First-principles data

Ga4P3As (space group #160); r2SCAN meta-GGA; lattice constant a 3.892 Å; lattice constant c 76.30 Å
AtBr2Cl (space group #36); DFT-LDA; hole mass (harmonic mean over directions) 1.169 m_e; shear modulus (Hill average) 9.93 GPa; Young's modulus (Hill average) 25.92 GPa; highest zone-centre vibration of the computed cell 236.0 cm⁻¹; Poisson's ratio (Hill average) 0.305